DFT results

Within HSE06, tetragonal Pb4SrTe5 (I4/mmm) is found to have a theoretical bandgap of 1.45 eV.

Within PBE, Zn3Be2O5 (P21) is found to have a total magnetic moment per atom of 0.00 μB/atom.

tetragonal SnMnF4 (I41md) was studied in r²SCAN, where its maximum on-site magnetic moment equals 4.22 μ_B, its net magnetization equals 0.00 T and its min(E_non-FM) − EFM equals -20 meV per magnetic atom.

Within r²SCAN+D4, orthorhombic bismuth antimonide (Imm2) is found to have a total magnetic moment per atom of 0.00 μB/atom.